1. Mo2Ti10Zr3N15 (space group #1), close pair: DFT (LDA) density of states within about 0.4 eV of the Fermi energy 0.402 states/eV per atom
2. AlGa2NAs2(010) surface (space group #44), 7.7 Å film: hybrid DFT (HSE06) conduction band minimum below the vacuum level 3.97 eV
3. GaAu(001) surface (space group #62), 12.6 Å film: PET-MAD-S 1.6 (machine-learned potential) surface formation energy 0.91 J/m2
4. α-CsHF2(100) surface (space group #140), 15.3 Å film: DFT (r2SCAN) (remark: doubtful: it includes the strain energy of another functional's geometry) surface formation energy 0.20 J/m2
5. ordered Ge0.7Si0.3 (space group #8), Al_{Ge} defect (site 4 of 7), 1 in 21: DFT (PBE) cell parameter a 6.951 Å, cell parameter along the b axis 4.015 Å, unit-cell edge length c 16.54 Å, avg. dopant–NN distance (4 neighbors) 2.462 Å, volume change per atom 0.255 %
6. NbAsP, (100)-cut slab, about 8 Å thick (on the ordered crystal's own axes), with Si for the outermost As: DFT (PBEsol) density of states within about 0.2 eV of the Fermi energy 0.452 states/eV per atom
7. RuNiSi2 (space group P4/mmm), Pd substituting for Ru, 1 in 8: PET-MAD-S 1.6 (machine-learned potential) substitutional energy 1.48 eV
8. wurtzite InN (space group P63mc), (10-10) surface, 9.2 Å film: DFT (PBE) surface formation energy 1.17 J/m2
9. Fe7Nb6 (space group #166): DFT (PBE) net magnetization 0.65 μB per atom
10. ordered Sn0.5Ge0.25Si0.25 (space group #156): SevenNet-l3i5 (machine-learned potential) lowest Γ-point phonon frequency excluding acoustic modes (imaginary reported as negative) 58.92 cm-1
11. B4 MgO, N_{O} defect, 6.25% N: PBEsol+D3(BJ) total spin moment per cell 0.999 Bohr magnetons, largest atomic spin magnetic moment 0.497 Bohr magnetons
12. SiP2 (space group #55), nanosheet, 2 layers: vdW-DF2 E_vac − E_VBM 5.34 eV
13. ordered GaAs0.6Sb0.4 (space group #8): DFT (PBE) calculated ε(lowest unoccupied) − ε(highest occupied) 0.000 eV
14. AlSc2N3 (space group #10), C_{N} defect (site 2 of 4), 4.17% C: DFT (PBE) cell parameter a 5.407 Å, cell parameter along the b axis 3.115 Å, unit-cell edge length c 7.608 Å, avg. dopant–NN distance (6 neighbors) 2.197 Å, volume change per atom 0.485 %
15. ordered In0.5Al0.5N (space group #122), V_{Al}× defect, 32-atom cell: DFT (PBE) (remark: doubtful) largest atomic spin magnetic moment 0.446 Bohr magnetons
16. Fe, (110)-cut slab, about 14 Å thick, with Cu for the outermost Fe: DFT (LDA) density of states within about 0.2 eV of the Fermi energy 1.046 states/eV per atom, spin polarization near EF 6.97 %, largest atomic spin magnetic moment 2.171 Bohr magnetons